1. Nb6TeSe in Pm-3, No. 200: vdW-DF3-opt1 calculated band gap 0.00 eV
2. Ta2WB6 in R-3m, No. 166: HISS lowest optical phonon at the zone centre (negative if imaginary) 107.4 cm⁻¹
3. TlCu2InCl6 in R-3, No. 148: EV93 mean electronic relative permittivity 3.671, long-wavelength refractive index (mean over directions) 1.916
4. SnMoS2Se2 in P3m1: revTPSS density of states within about 0.4 eV of the Fermi level 0.381 states/eV per atom